{"compound": "wurtzite gallium nitride", "system": "sulfur atom occupying a nitrogen lattice site paired with a manganese atom occupying a gallium lattice site, charge +1, spin 2, about Cs symmetry, nucleus: Ga with 4 N at 1.92 to 1.97 Å, 2.87 Å from the atom with the most spin, mean of 2 alike", "method": "DD-PBE0 on HSE06 geometries", "remark": "the isotropic part lacks core polarization", "A_iso(⁶⁹Ga) [MHz]": 12.8, "axial hyperfine coupling constant b of ⁶⁹Ga (with A∥ = a + 2b) [MHz]": 1.07}
{"compound": "monoclinic gallium(III) oxide", "system": "mercury atom occupying a gallium lattice site, charge 0, spin 1/2, on the Ga site with 6 O at a mean 2.00 Å, about C1 symmetry, nucleus: Ga with 6 O at 1.92 to 2.10 Å, 3.19 Å from the atom with the most spin", "method": "r2SCAN on HSE06 geometries", "remark": "the isotropic part lacks core polarization; in a test radical the isotropic part was over 25% off the all-electron value", "A_iso(⁶⁹Ga) [MHz]": -31.2, "axial hyperfine coupling constant b of ⁶⁹Ga (with A∥ = a + 2b) [MHz]": -0.19}
{"compound": "zincblende gallium arsenide", "system": "titanium atom occupying a gallium lattice site, charge 0, spin 1/2, about D2d symmetry, nucleus: Ga with 4 As at 2.45 to 2.46 Å, 4.01 Å from the atom with the most spin, mean of 4 alike", "method": "HSE06", "remark": "the isotropic part lacks core polarization", "A_iso(⁶⁹Ga) [MHz]": 0.87, "axial hyperfine coupling constant b of ⁶⁹Ga (with A∥ = a + 2b) [MHz]": -0.65}